DFT results

Q: What does RPBE//r2SCAN+rVV10 give for the etch step (*Ge)2(*SiH)GeH + CF3(g) → (*Ge)2(*SiH)Ge• + CHF3(g) (CF3• taking H) on Si0.5Ge0.5(100)(2×1) with one H per dimer atom (periodic surface cell, 1.22 nm² in area) (remark: r2SCAN+rVV10 missed its lab check on barriers; no saddle was found; one random arrangement of the alloy; semilocal DFT tends to lower or remove radicals' barriers; the barrier from the intact adsorbed state is unknown)?
A: The overall barrier (largest rise from any state to a later one, desorption included) is 0.00 eV.